First-principles data

HISS predicts that V_Ga near the interface of Al2O3 with the As-terminated (001) face of In0.5Ga0.5As (In0.5Ga0.5As side of interface 1 (upper As-terminated (001) face, against Al2O3), 8.3 Å deep, coordinated by 4 As) (remark: one site in one model; shallow levels aren't counted; the defect moves or rebonds away from this site) has a stable charge state at the VBM of In0.5Ga0.5As of 1 e and a q(EF = E_CBM), In0.5Ga0.5As of -3 e.